crystal; symmetry; system; theory; remark; result
Co2NiPtSi4; Pmm2; (2+2) SL; DFT (PBEsol); -; volume 11.9 Å³ per atom
Pb4C2SiGe; Pm; 2 + 2 superlattice; DFT (PBEsol); -; formation energy 1.04 eV per atom
Pb2CSn; P-4m2; -; DFT (PBEsol); -; volume 26.2 Å³ per atom
TaNbCN; Pma2; (2+2) SL; DFT (PBE); -; volume 11.0 Å³ per atom
CsSnClIBr; P4/mmm; (2+2) SL; r2SCAN meta-GGA; -; formation energy -1.40 eV per atom
WSeTe; -; sheet, two layers, turned 180°, Te over W; PET-OMat-S+D3(BJ) (machine-learned potential); -; binding energy of the two layers 0.567 J/m²
MoSe2 (molybdenum diselenide); -; two-dimensional (2D) nanosheet, 2L, θ = 0°, Se-over-hollow registry; DFT-LDA; doubtful; ionization energy 5.24 eV
Zn2GeS4; I-42m; -; PBE+D3+U; -; computed band gap 2.53 eV
BiSbSeTe2; -; two-dimensional (2D) nanosheet; PBE+D3(BJ); doubtful; ionization energy 5.52 eV
WS2 (tungsten disulfide); -; two-dimensional (2D) nanosheet, double layer, 180° relative rotation, S facing a hollow of the other layer; SCAN; -; ionization energy 5.53 eV
ordered Mg0.5Zn0.5Se; Pmc21; (1+1) SL; PET-OMat-S (machine-learned potential); -; formation energy -0.97 eV per atom
MnFeC2O6; R-3; 1 + 1 superlattice; HSE06 hybrid DFT; not the ground state; magnetic moment 0.90 μB per atom
ordered Hf0.5Ti0.5Si0.5Ge0.5; Pm; -; DFT-LDA; -; volume 15.9 Å³ per atom
GaS (gallium(II) sulfide); -; two-dimensional (2D) nanosheet, bilayer, 180° twist, S on top of Ga; revPBE+D3(BJ); -; ionization energy 5.74 eV
SnGe3TeSe2S; Pm; 1 + 1 superlattice; SCAN; -; electron effective mass 0.25 electron masses
KAlF4; I-4m2; -; r2SCAN meta-GGA; -; "lattice constant a 7.148 Å; lattice constant c 3.555 Å; density 2.597 g/cm³; mean distance to the nearest neighbour 1.866 Å; mean distance from K to its 8 nearest neighbours 2.761 Å"
ordered CdTe0.25S0.25Se0.5; P3m1; (2+2) SL; PET-OMat-S (machine-learned potential); -; formation energy -0.57 eV per atom
ordered Ge0.5Si0.5O2; P21; -; HSE03; -; computed band gap 5.60 eV
TiAu; P-6m2; (1+1) SL; DFT-LDA; -; computed band gap 0.00 eV
HfTiN; Pmn21; -; PET-MAD-S 1.6 (machine-learned potential); -; "shear modulus (Hill average) 113.4 GPa; Young's modulus (Hill average) 282.3 GPa; highest zone-centre vibration of the computed cell 573.6 cm⁻¹"
InS (indium monosulfide); -; two-dimensional (2D) nanosheet, double layer, 180° relative rotation, S facing a hollow of the other layer; HSE06@PBE; -; computed smallest direct gap 2.081 eV
BiSbSe3; -; two-dimensional (2D) nanosheet, bilayer, parallel stacking, Se above subsurface Se; HSE06 hybrid DFT; doubtful; electron affinity 5.01 eV
SnPbP2; P2/c; (2+2) SL; MACE-MPA-0 (machine-learned potential); -; volume 26.8 Å³ per atom
NbWS2Te2; P3m1; -; PBE+D3(BJ); -; computed band gap 0.00 eV
NbMoS4; Cm; -; r2SCAN+D3(BJ); -; formation energy -1.17 eV per atom
ordered LuAuSn0.5Ge0.5; P3m1; (1+1) SL; rev-vdW-DF2; -; density of states within about 0.4 eV of the Fermi level 0.187 states/eV per atom
HgZnSeTe; P3m1; -; r2SCAN meta-GGA; -; formation energy -0.39 eV per atom
Ta2NbVC2; P3m1; 1 + 1 superlattice; DFT (PBE); -; "density 11.01 g/cm³; mean distance to the nearest neighbour 2.151 Å; lattice constant a 3.083 Å; lattice constant c 9.706 Å; mean distance from Nb to its 3 nearest neighbours 2.184 Å; mean distance from V to its 3 nearest neighbours 2.084 Å"
ordered GaSe0.5S0.5; -; two-dimensional (2D) nanosheet, bilayer, parallel stacking, Se over S; optB88-vdW; -; computed smallest direct gap 1.783 eV
W6ReMo; P2/m; (2+2) SL; r2SCAN meta-GGA; -; volume 15.7 Å³ per atom
CsSnICl2; P4/mmm; -; DFT (PBE); -; formation energy -1.34 eV per atom
WSe2 (tungsten diselenide); -; two-dimensional (2D) nanosheet, double layer, interlayer rotation 180°, Se–Se eclipsed across the interface; rev-vdW-DF2; -; electron affinity 3.85 eV